Computed values

Formula; Case; Method; Remark; Pd 3d5/2 binding energy (referenced to the Fermi level, calibrated to one measured line) [eV]; ΔBE(Pd 3d5/2) vs. the substrate peak [eV]
bare Pd(111) slab; "surface Pd atom (bonded to 9 Pd, and to I of the adsorbate; level with the adsorbate-free surface's top heavy atom; one of 6 alike) beside reacted SiH2I2 (split into SiH (on Pd), H (on Pd) and 2 × I (on Pd)), surface coverage 0.95 nm⁻²"; RPBE ΔSCF on r2SCAN+rVV10 geometries; "its lab check passed, but had no case like this; other products may be lower"; 335.09; 0.00